Wulff-shaped particle of α (corundum, R-3c) Ga2O3, Δμ(H2O) = -1.5 eV vs. the isolated molecule at 0 K, from bulk and surface energy terms alone by LDA on r2SCAN+rVV10 geometries (remark: the same calculation in r2SCAN+rVV10 missed its lab check; probably wrong, as the bulk phases come out in the wrong order) => equivalent sphere diameter above which it is more stable than the β (C2/m) phase (at that phase's density) 46 nm